Computed values

Calculations on a S–Na defect pair (S_O–Na_Zn) in zincite (ZnO) (in its lowest form at each charge) with r2SCAN (remark: not checked against measurements) yield an Ω_rel for q = +3 with E_F at the valence-band maximum of 27.8 Å³, a V_rel (q = +3, E_F = CBM) of 32.7 Å³, a rate of change of the formation energy with equibiaxial tensile strain in (001), charge +3, Fermi level at the top of the valence band of -207 meV/%, a rate of change of the formation energy with uniaxial-stress tensile strain along [100], q = +3, Fermi energy at the valence band edge, lowest value over orientations of -66 meV/% and a max ∂E_form/∂ε for [100] uniaxial stress, tension positive, maximum taken over orientations, charge state q = +3, ε_F = VBM of -32 meV/%.

Calculations on the band of the bend of OH bonded to Hf and Si (one mode per cell) at the reacting site before the step O-HfBr3* + H2O → O-HfBr2(OH)* + HBr (earlier: HfBr4 binds at O-H and loses Br as HBr) on α-cristobalite SiO2(101) with 4.9 single silanols per nm² (1.6 nm² cell) with PBEsol (remark: not checked against measurements; rough, from few k-points) yield an IR intensity per cell summed over both in-plane directions of 120 km/mol.

With r2SCAN, we obtain for Ga-site-doped GaAs (F-43m) with 6.9×10²⁰ Ca atoms per cm³ (3.12% of that sublattice) (periodic array of neutral dopants, at the undoped r2SCAN lattice, no spin-orbit coupling) (remark: not checked against measurements; the mass is rough, as the band is strongly mixed) a doped-to-undoped band velocity ratio at the Fermi surface, corrected for supercell band folding of 0.73.

Calculations on an Os atom occupying a Hf lattice site in monoclinic HfO₂ in P2₁/c, #14 (charge -1, spin 1/2, about C1 symmetry, nucleus: Os with 6 O at 2.01 to 2.21 Å, part of the defect and with the most spin) with r²SCAN on HSE06 geometries (remark: transition-metal guests' couplings missed their lab check; the orbital term is left out, and may be large; the isotropic part lacks core polarization; in a test radical the isotropic part was over 25% off the all-electron value) yield a ¹⁸⁹Os anisotropic hyperfine parameter b (A_∥ = a + 2b) of 51.3 MHz.

With optB88-vdW//rev-vdW-DF2, we obtain for the reaction SiH3Cl* → SiH3* + Cl* on Ni-terminated δ-Ni2Si(100) (axes b < a < c) precovered with 5.7 Cl per nm² (1.05 nm² cell) (remark: the same calculation in rev-vdW-DF2 missed its lab check on clean surfaces' barriers; the barrier may be too high, as the path starts above the reactants' lowest state) an activation energy of the reverse reaction from the separately adsorbed products of 0.42 eV, an E_TS − E(gas-phase reactant) of -0.98 eV and a change in transition-state energy from the clean surface, with both energies relative to the gas of 0.08 eV.

With harmonic transition-state theory on rev-vdW-DF2, we obtain for the reaction of adsorbed HfBr₄ with adsorbed SiCl₃ to adsorbed HfBr₃ and adsorbed SiBrCl₃ on Si-terminated HfSi(210) (axes b < c < a) (remark: this method missed its lab check on barriers; only an estimate, as no saddle converged) a 200 °C forward rate constant per site at unit coverages, log10(k/s⁻¹) of -9.9, a 300 °C forward rate constant per site at unit coverages, log10(k/s⁻¹) of -5.7, a 400 °C forward rate constant per site at unit coverages, log10(k/s⁻¹) of -2.7 and a log10 of the reverse reaction rate per site in s⁻¹ at unit coverages and 300 °C of 13.1.

Calculations on an O atom (bonded to 1 Ga and 2 Zn; 3.27 Å from the defect) at an O vacancy holding one H (charge -1; as H on metal; the missing O was bonded to 4 Zn; nearest metals Zn at 1.7 Å, Zn at 2.0 Å, Zn at 2.3 Å, Zn at 2.7 Å and Zn at 3.3 Å) in amorphous Ga-Zn oxide (Ga:Zn = 1:2) with r2SCAN (remark: not checked against measurements; a learned potential made the glass; it may ionize in a larger cell; metals trap two of the electrons, and in HSE06 such forms are almost never as stable as charge +1; includes a lasting rearrangement of the glass; without the cell's charged background, about 0.2 eV higher per unit of positive charge; with the core hole its sign may differ) yield an initial-state contribution to the O 1s binding energy shift from the average over O atoms in the defect-free film of -0.23 eV and an initial-state O 1s core-level shift (CLS) from the same atom's binding energy in the pristine structure of -0.08 eV.

With G0W0@ωB97X-D3(BJ)//ωB97X-D3(BJ), we obtain for gaseous GeHI3 (name: triiodogermane) a binding energy of occupied level 1, counted from the highest, with levels of like energy grouped of 9.7 eV, a binding energy of occupied level 2, counted from the highest, with levels of like energy grouped of 9.9 eV, a binding energy of occupied level 3, counted from the highest, with levels of like energy grouped of 10.2 eV, a binding energy of occupied level 4, counted from the highest, with levels of like energy grouped of 10.4 eV, a binding energy of occupied level 5, counted from the highest, with levels of like energy grouped of 12.2 eV and a binding energy of occupied level 6, counted from the highest, with levels of like energy grouped of 13.2 eV.

With rev-vdW-DF2, we obtain for an ordered monolayer of the phosphonic acid C10H6F17O3P (R-PO(OH)2 → RPO3H* + ½ H2, R = 1H,1H,2H,2H-perfluorodecyl) on bare Al(111) (3.63 molecules per nm², 1 per cell) (remark: not checked against measurements; a thicker slab binds a little more weakly) an energy change per molecule on reaction of the gas with the uncoated surface (negative if energy is released) of -2.99 eV and a ΔE_rxn per unit area (vs uncoated surface + gas, negative if exothermic) of -10.9 eV/nm².

With LAK on r²SCAN geometries, we obtain for an O atom (bonded to 2 Ga and 1 Zn; 3.17 Å from the defect) at interstitial H (charge +1; as a hydroxyl; nearest metals Ga at 2.4 Å, In at 2.6 Å, Zn at 2.7 Å, Ga at 2.9 Å and Zn at 3.4 Å) in low-density a-InGaZnO₄ model with ρ = 5.24 g·cm⁻³ (remark: such values missed their lab check; a learned potential made the glass) a NQCC C_Q for ¹⁷O of 4.53 MHz.

With r²SCAN+rVV10, we obtain for tetragonal P42/nmc HfO₂ with Sc and W substituting 6.25% and 3.12% of the cations, respectively (stress-free, one quasi-random Hf29Sc2WO64 cell) (remark: this method missed its lab check) a total energy relative to the ferroelectric orthorhombic phase (Pca21) of 68.5 meV per formula unit.

With HSE06 on r²SCAN+rVV10 geometries, we obtain for wz-AlN:Y (16.7 at.% of cations) with Y in unbroken [0001] columns (stress-free, Al40Y8N48 cell, lowest unconstrained path found for polarization reversal in 48 formula units) (remark: not checked against measurements) an activation barrier for ferroelectric switching of 73.0 meV per formula unit.

Calculations on the splitting of surface-bound SiH₄ into adsorbed SiH₃ and one hydrogen adatom on the silicon-terminated (101̄2) face of NbSi₂ precovered with 6.5 bromine atoms per square nanometer (1.53 nm² cell) with optB88-vdW//rev-vdW-DF2 (remark: the same calculation in rev-vdW-DF2 missed its lab check on clean surfaces' barriers; the surface itself rearranges) yield an E_TS − E_IS, with the adsorbed reactant as initial state of 0.80 eV, an activation energy of the reverse reaction from the separately adsorbed products of 0.78 eV and an E_TS − E(gas-phase reactant) of 0.52 eV.

Calculations on InMe3 on the adsorbate-free Nb(110) surface (coverage 0.81 per nm², intact) with r²SCAN+rVV10 (remark: this method missed its lab check; at best metastable, as a reacted form is lower in r2SCAN+rVV10) yield an adsorbate binding energy E_b (more negative = stronger binding) of -2.33 eV.

Calculations on CH₃* on Ru(0001) with C5H5 preadsorbed at 1.3 nm⁻² (1.59 nm² cell) with rev-vdW-DF2 yield a shortest adsorbate-to-substrate C–Ru bond distance of 2.27 Å and a length of the C–H bond in the adsorbed state of 1.12 Å.

With HSE06, we obtain for a V_Si defect in the near-interface region of SiO₂-on-Si₀.₇₅Ge₀.₂₅(110) with Si₀.₇₅Ge₀.₂₅ pseudomorphically strained to Si (0.8 Å into the Si0.75Ge0.25 from interface 1, at a site bonded to 1 O + 3 Si) (remark: one site in one model; one charge is only metastable; includes a wider rearrangement of the stack; this method missed its lab check) a vertical CTL from q = -2 to q = -1 with respect to the Si₀.₇₅Ge₀.₂₅ VBM of 0.77 eV, a relaxation energy after the vertical transition from charge -2 to -1 of 0.42 eV and a ΔQ (-1/-2) of 2.8 amu^½ Å.

Calculations on the reaction SiI* + H* → HI* + Si* on Si-terminated NiSi2(111) precovered with 15.6 Si per nm² (1.15 nm² cell) with rev-vdW-DF2 (remark: this method missed its lab check on clean surfaces' barriers; an adsorbed state may be short-lived; the surface itself rearranges; no saddle, and the path may rise further) yield an energy at the proposed path's maximum minus that of the non-interacting adsorbed products of 0.41 eV.

Calculations on the reaction Si-O + H2S → Si-SH + H-O of one molecule with one Si-O bond in amorphous SiO2 with one OH group to six Si (modelled as Si36O75H6) (at one 1.61 Å bond picked as typical, with the attacked Si bonded to 4 O, and the leaving O to 2 Si at an angle of 150° to the bond) with r²SCAN+rVV10 (remark: the glass is a bond-switching model) yield a ZPE correction to the energy of the unreacted molecule next to the bond (relative to the free gas and bare glass) of 0.05 eV, a ZPE correction to the TS energy (relative to the gas-phase molecule and the empty glass) of 0.11 eV and a ZPE correction to the reaction energy (from the gas-phase molecule and pristine glass) of 0.14 eV.

Calculations on antipolar orthorhombic (Pbca) Hf0.5Zr0.5O2 with N on 1.56% of the anion sites and F on 1.56% of the anion sites (stress-free, one quasi-random Hf16Zr16O62NF cell) with r²SCAN+rVV10 (remark: not checked against measurements) yield a total energy relative to the ferroelectric orthorhombic phase (Pca21) of -16.3 meV per formula unit.

Calculations on the protonolysis reaction WOCl₄(g) + CH₃CH₂OH(g) → WO(CH₃CH₂O)Cl₃(g) + HCl(g) with PW6B95-D3(BJ)//ωB97X-D3(BJ) (remark: the same calculation in ωB97M-V missed its lab check on transition metals' reaction enthalpies) yield an enthalpy change from reactants to products at 298 K of -34.1 kJ mol⁻¹.

With harmonic transition-state theory on rev-vdW-DF2, we obtain for the reaction Cu(hfac)2* → Cu(CF3C(O)CC(CF3)O)(hfac)* + H* on Al/Cu-terminated η2-CuAl(001) (axes b < c < a) (hfac: hexafluoroacetylacetonate) (remark: this method missed its lab check on barriers; it probably has a faster way to split; only an estimate, as no saddle converged; further bonds break past the saddle) a log10 k_fwd (s⁻¹) at 200 °C of 3.9, a log10 k_fwd (s⁻¹) at 300 °C of 5.5, a log10 k_fwd (s⁻¹) at 400 °C of 6.7, a log10 of the reverse reaction rate per site in s⁻¹ at unit coverages and 300 °C of 3.3 and a reactive sticking coefficient at 300 °C (log10) of 0.0.

With r²SCAN on r²SCAN+rVV10 geometries, we obtain for a surface N atom (bonded to 3 Ga, and to Mo of the adsorbate; 0.1 Å above the adsorbate-free surface's top heavy atom) beside intact adsorbed MoF6 on clean GaN(101̄0) slab (coverage 1.01 per nm²) (remark: less sure, as electrons probably drifted into a level that the hole pulls down) a net Bader charge of the core-ionized nitrogen atom, core-hole charge included of -1.23 e.

Calculations on a Zn atom (bonded to 4 O; 3.88 Å from the defect) at an O vacancy (charge 0; the missing O was bonded to 4 Zn; nearest metals Zn at 1.6 Å, Zn at 1.9 Å, Zn at 1.9 Å, Zn at 3.0 Å and In at 3.6 Å) in a-In–Ga–Zn–O with cation ratio In:Ga:Zn = 1:1:4 with HSE06 on r²SCAN geometries (remark: such values missed their lab check; a learned potential made the glass; the sign means little, as η is near 1) yield a ⁶⁷Zn C_Q of 17.5 MHz.

Calculations on the ligand transfer F* + In(CH3)3 → CH3* + InF(CH3)2, which hands CH3 to a top Zr atom (originally bonded to 6 F) on β-ZrF4(100) (1.54 nm² cell) with ωB97M-V//r²SCAN+rVV10 (remark: not checked against measurements) yield an E_ads of the reactant prior to reaction (more negative = stronger binding) of -1.05 eV, a reaction energy from the separated reactants to the separated products of 1.10 eV, a reaction energy before product desorption, relative to the separated reactants of -0.98 eV and a desorption energy of the product molecule of 2.09 eV.